## 2H-tungsten diselenide, nitrogen interstitial
hybrid DFT (HSE06) results
remark: a lower state may be missing; this method missed its lab check
lowest stable charge state: -1 e

## ferroelectric orthorhombic zirconium dioxide, iridium dopant on a zirconium site
DD-RSH-CAM results
lowest stable charge state: -3 e

## Pb2ZrTiO6 (R3m), W on Pb's site, on the 3a site with 9 O neighbours at a mean 2.77 Å
r2SCAN with HSE06 band edges results
remark: the carriers may be the host's own; a charge may not be stable; a further charge may be stable
lowest stable charge state: -4 e

## 3C-SiC (F-43m), Co on Si's site
hybrid DFT (HSE06) results
remark: a charge may not be stable; this method missed its lab check
lowest stable charge state: -2 e